X1-Lu₂SiO₅ | r2SCAN+rVV10 | bulk modulus B 126 GPa [measured: Lu2SiO5 (C2/c): bulk modulus 135 GPa]
PdSe (P42/m) | r2SCAN | bulk modulus B 103 GPa
hexagonal ZrO (P-62m) | r2SCAN+rVV10 | bulk modulus B 215 GPa
Mn₂Si (P6₃/mmc, No. 194) | r2SCAN | bulk modulus B 153 GPa
orthorhombic perovskite ErAlO₃ | r2SCAN | bulk modulus B 219 GPa
GdFeNi₄ (P6̄m2, No. 187) | r2SCAN | bulk modulus B 152 GPa
Mg2Ru3O8 (C2/m) | r2SCAN | bulk modulus B 139 GPa
La₅Pd₅Cu₂ (C2/m, No. 12) | r2SCAN | bulk modulus B 75 GPa
NdNiGa₄ (Cmcm, No. 63) | r2SCAN | bulk modulus B 91 GPa
CuNbO3F (P-1) | r2SCAN+rVV10 | bulk modulus B 101 GPa
RuTaO₄ (I4₁md, No. 109) | r2SCAN | bulk modulus B 253 GPa
HgMnTeO6 (P312) | r2SCAN+U | bulk modulus B 129 GPa
AlSbO₄ (C2/m, No. 12) | r2SCAN | bulk modulus B 183 GPa
Sc3P2S (Immm) | r2SCAN | bulk modulus B 104 GPa
La₃Ni₃Bi (P6₃/m, No. 176) | r2SCAN+rVV10 | bulk modulus B 53 GPa
PbBi12O20 (I23) | r2SCAN | bulk modulus B 59 GPa